First-principles data

DFT (r2SCAN) predicts that CoAl in Pm$\bar{3}$m (under equibiaxial tensile strain in the (111) plane, relaxed along the normal) (remark: run without spin, though a magnetic state lies lower at the highest stress) has a relative volume change at 12% biaxial strain of 21.5 %, a relative volume change at 14% biaxial strain of 25.6 %, a relative volume change at 16% biaxial strain of 29.6 %, a relative volume change at 18% biaxial strain of 33.8 %, a relative volume change at 20% biaxial strain of 38.1 % and a relative volume change at 22% biaxial strain of 42.5 %.

DFT (r2SCAN) gives TaSi$_2$ in P6$_2$22 (C40 phase, pure shear stress on the (0001) plane in the [$\bar{1}$2$\bar{1}$0] direction) a change in volume when sheared to 1.4% strain of 0.0 %, a change in volume when sheared to 3.5% strain of 0.0 %, a change in volume when sheared to 7% strain of 0.1 %, a change in volume when sheared to 10.5% strain of 0.2 %, a change in volume when sheared to 14% strain of 0.5 % and a change in volume when sheared to 17.5% strain of 0.8 %.

DFT (r2SCAN) gives PtAl2 in Fm-3m (fluorite-type structure, under a constant hydrostatic tension of 2 GPa, in shear on (001) along [110], other stresses relaxed, stress and strain counted from the hydrostatic state) (remark: past the first instability in r2SCAN) a change in volume when sheared to 14% strain of -0.3 %, a change in volume when sheared to 17.5% strain of -0.5 %, a change in volume when sheared to 21% strain of -0.9 %, a change in volume when sheared to 24.5% strain of -1.3 %, a change in volume when sheared to 28% strain of -1.7 % and a change in volume when sheared to 31.5% strain of -2.1 %.

DFT (r2SCAN) predicts that Nb in Im$\bar{3}$m ((112)[11$\bar{1}$] shear loading, all other σ$_{ij}$ = 0) has a change in volume when sheared to 1.4% strain of 0.0 % and a change in volume when sheared to 3.5% strain of 0.0 %.